According to HISS, an N vacancy near the interface of Si3N4 on the polar faces of GaN (3.7 Å into the amorphous Si3N4 from interface 2, the N face, (000-1), of GaN against Si3N4, at a site bonded to 3 Si, Fermi level at the VBM of GaN, against N2 molecules) (remark: one site in one model; includes a wider rearrangement of the stack; not converged with the cell's size; not checked against measurements) has a formation energy (charge +3) of -3.15 eV, a formation energy (charge +2) of -1.78 eV and a formation energy (charge -1) of 3.45 eV.